Simulation summary

When orthorhombic Ba₂O₃Sr₂ (space group #35) is calculated with WC (remark: doubtful: it includes the strain energy of another functional's geometry), the energy of mixing from Ba4O3 and Sr4O3 in the P-43m structure is 7.940 meV/atom.

When rhombohedral BaO₃Sr₃ (space group #160) is calculated with vdW-DF-C09, the energy of mixing from Ba4O3 and Sr4O3 in the P-43m structure is 6.087 meV/atom.